Calculated properties

PBEsol with a finer k-mesh on r²SCAN+rVV10 geometries gives a shorted capacitor of polar (Pca21) Hf0.5Zr0.5O2 (001) between Ti-ended TiN(111) electrodes (8 cation planes thick, ordered alloy, rock-salt TiN strained to fit the film, abrupt single-domain model, polarization counted from cubic fluorite, polarized from bottom to top, with one added H atom between cation planes 6 and 7 from the bottom, one per 79 Å², neutral cell) (remark: not checked against measurements; the film became distorted at an interface) a defect formation energy of the additional H, from H2 at 0 K, without corrections of -0.15 eV.